Computed values

Compound  Space group  Method  Calculated min. direct gap [eV]
BaPbHf2O6  Pmm2  DFT-PBE  3.743